Computed values

We ran r²SCAN+rVV10 on monoclinic ordered Li₂Hg₀.₂₅Cd₀.₇₅Cl₄ (001) (No. 10) and found that its ionization potential is 8.45 eV.

When the (11-20) surface of AcN (P63mc) is calculated with r²SCAN+rVV10, the ionization potential is 1.86 eV.

When orthorhombic ThN₂H₂ (100) (No. 62) is calculated with r²SCAN+rVV10, the ionization potential is 3.60 eV.

When the (100) surface of LuPS (Pnma) is calculated with r2SCAN meta-GGA, the ionization potential is 5.74 eV.

When rhombohedral Ba₂CuO₂Br (101̄4) (No. 166) is calculated with r²SCAN+rVV10, the ionization potential is 3.60 eV.

When the (001) surface of tetragonal SmVO₄ (samarium orthovanadate) (No. 88) is calculated with r2SCAN meta-GGA (remark: 4f levels left out), the ionization potential is 7.35 eV.

When orthorhombic RbSi₃P₃ (010) (No. 36) is calculated with r²SCAN+rVV10, the ionization potential is 3.36 eV.

We ran r2SCAN meta-GGA on the (21-1) surface of ScNbO4 (P21/c) and found that its ionization potential is 6.98 eV.

We ran r2SCAN meta-GGA on tetragonal BaY₂PtO₅ (101) (No. 127) and found that its ionization potential is 4.33 eV.

When the (100) surface of orthorhombic LaSI (lanthanum sulfoiodide) (No. 61) is calculated with r²SCAN+rVV10, the ionization potential is 6.40 eV.

We ran r2SCAN meta-GGA on PbFCl-type NdSeF (001) (remark: 4f levels left out) and found that its ionization potential is 6.42 eV.

We ran r²SCAN+rVV10 on rhombohedral ZnAlAsSe (112̄0) (No. 160) and found that its ionization potential is 5.79 eV.